## SnOS (space group P4/nmm)
PBE+D3(BJ) results
density: 5.905 g/cm³
mean distance to the nearest neighbour: 2.395 Å
lattice constant a: 3.552 Å
lattice constant c: 7.433 Å
mean distance from the Sn site to its 4 nearest neighbours: 2.180 Å
lab value: SnOS (phase not stated): density 5.31 g/cm³ (experimental, not X-ray)